Compound, Theory, Remark, Result
cubic RbF(100) covered by trigonal CaMg2As2(10-11), r2SCAN+rVV10 with HSE06 band edges, -, VBM of CaMg2As2 relative to RbF 5.78 eV; CBM of CaMg2As2 relative to RbF -0.119 eV
α-Co2Si(001) contact to monoclinic Nb2O5(100), r2SCAN+rVV10 with HSE06 band edges, this method failed a lab check: a barrier's change between two metals on one substrate, ΦBn 0.270 eV; ΦBp 3.84 eV
cubic Ge(100) covered by B1 KF(100), r2SCAN+rVV10 with HSE06 band edges, -, VBM of KF relative to Ge -5.27 eV; CBM of KF relative to Ge 2.46 eV
"P-3m1 BaMg2P2(10-11) on R3c Ag3AsSe3(11-20), fit 2", r2SCAN+rVV10, -, work of separation W_sep 0.842 J/m^2; shortest nearest-neighbor distance across the interface 2.41 Å; interface dipole potential -1.39 eV